| Compound | Case | Method | Remark | Minimum bond distance r_min(C–H) [angstrom] | Longest C–H bond length [angstrom] | r(C-O) [angstrom] | Distance from C to the nearest surface Mo atom [angstrom] | Longest adsorbate–surface C–Mo bond [angstrom] | Vertical distance above the highest heavy atom of the adsorbate-free surface [angstrom] |
|---|---|---|---|---|---|---|---|---|---|
| bare (110)-oriented molybdenum surface | C atom (in CH2O; bonded to 2 H and O, and to 2 Mo of the surface) of the adsorbed product of the step OMe* → H2C=O* + H* (earlier: OMe is adsorbed alone), at a coverage of 0.89/nm² | r²SCAN+rVV10 | the product may have lower forms | 1.10 | 1.14 | 1.43 | 2.27 | 2.44 | 1.7 |